Calculated properties

r²SCAN+SOC gives Zr2Mn (I4/mmm) a density of states N(E) averaged over approximately E_F ± 0.2 eV of 1.133 states/eV per atom.
rVV10 predicts that ScRh2Ga4 (R-3m) has a density of states N(E) averaged over approximately E_F ± 0.2 eV of 0.522 states/eV per atom.
PBEsol gives FePbGe (Ima2) (fixed FeSnPb cell) a density of states N(E) averaged over approximately E_F ± 0.2 eV of 0.815 states/eV per atom, a spin polarisation near the Fermi level of -32.68 % and a largest atomic spin magnetic moment of 2.334 μB.
LDA predicts that Nb3Se2 (I4/mmm) (+2% biaxial strain in the (001) plane) has a density of states N(E) averaged over approximately E_F ± 0.2 eV of 0.470 states/eV per atom.
HSE06 gives GeTe2 (germanium ditelluride) (P63mc) a density of states N(E) averaged over approximately E_F ± 0.2 eV of 0.430 states/eV per atom.
PBEsol predicts that Zr5Cu3 (P4/mmm) (+1.5% biaxial strain in the (001) plane, other dimensions held) has a density of states N(E) averaged over approximately E_F ± 0.2 eV of 0.843 states/eV per atom, an energy relative to the unstrained structure of 6.180 meV per atom and a half-trace of the in-plane stress tensor (compression negative) of 3.638 GPa.
LDA gives Mn2RuAuSb2 (P-4m2) a density of states N(E) averaged over approximately E_F ± 0.2 eV of 0.467 states/eV per atom, a spin polarisation near the Fermi level of 76.10 % and a largest atomic spin magnetic moment of 3.407 μB.
PBEsol+SOC gives PuCo3C (Pm-3m) (remark: doubtful) a density of states N(E) averaged over approximately E_F ± 0.2 eV of 2.293 states/eV per atom and a largest atomic spin magnetic moment of 0.015 μB.